Simulation summary

URuGa (P-62m) / DFT (r2SCAN) / averaged U self-IFC 113 N/m / averaged Ru self-IFC 93 N/m / averaged Ga self-IFC 121 N/m
strontium gallium telluride (SrGa2Te4) (I422, tetragonal) / r2SCAN+SOC (remark: The undoped crystal's own electrons and holes change the coefficient by 10 μV/K or more up to 10¹⁸ per cm³ at 600 K and up to 10¹⁹ at 900 K, and the second set's often at heavier doping and lower temperature too. Those values, of which some even have their sign reversed, hang on the gap, and on giving electrons and holes the same relaxation time. r2SCAN usually makes a gap too narrow. HSE06 gives these bands a gap of 0.71 eV) / undoped conductivity σ along lattice vector a divided by scattering time τ at 300 K 0.00043 ×10¹⁸ per Ω m s / undoped conductivity σ along lattice vector a divided by scattering time τ at 600 K 0.062 ×10¹⁸ per Ω m s / undoped conductivity σ along lattice vector a divided by scattering time τ at 900 K 0.43 ×10¹⁸ per Ω m s / c-axis electrical conductivity per relaxation time σ/τ of the undoped material at 300 K 0.00082 ×10¹⁸ per Ω m s / c-axis electrical conductivity per relaxation time σ/τ of the undoped material at 600 K 0.096 ×10¹⁸ per Ω m s / c-axis electrical conductivity per relaxation time σ/τ of the undoped material at 900 K 0.60 ×10¹⁸ per Ω m s
Sr2AlSbO6 (Fm-3m), electrons / r2SCAN+SOC / Seebeck coefficient at 600 K and a carrier concentration of 1e+18 cm⁻³ -441 uV/K / Seebeck coefficient at 600 K and a carrier concentration of 1e+19 cm⁻³ -248 uV/K / Seebeck coefficient at 600 K and a carrier concentration of 1e+20 cm⁻³ -90 uV/K
Cs2RbMn2F7 (I4/mmm), at 300 K / r2SCAN+U / phonon frequency below which 50% of the heat is carried 41 1/cm / phonon frequency below which 90% of the heat is carried 221 1/cm